We ran PBEsol on In₂Nb₃Hf (P1) (remark: doubtful: it relaxed to a cell whose proportions differ from the given one's by over 8%) and found that its bulk modulus is 141 GPa.
We ran PBEsol on Cd₅S₂SeTe₂ (Cm) and found that its bulk modulus is 50 GPa.
When Sn4PSe3 (I4/mmm) is calculated with PBEsol, the bulk modulus is 61 GPa.
When AuPdCo₂La₄C₂ (I4/mmm) is calculated with r2SCAN, the bulk modulus is 101 GPa.